DFT results

compound, space group, case, method, remark, ¹⁷O A_iso [MHz], "axial component of the ¹⁷O hyperfine tensor, (A∥ − A_iso)/2 [MHz]", ¹⁷O quadrupole coupling constant [MHz], spin-up minus spin-down electron count in the atom's Voronoi cell [electrons]
HfO2, Pca21, "N on O's site next to Sc on Hf's site, charge +3, spin 1/2, on the O site with 3 Hf at a mean 2.10 Å, about C1 symmetry, nucleus: O with 4 Hf at 2.11 to 2.34 Å, 3.61 Å from the atom with the most spin", PBEsol on HSE06 geometries, the electron may be partly the host's own, -3.38, -2.08, 0.90, 0.013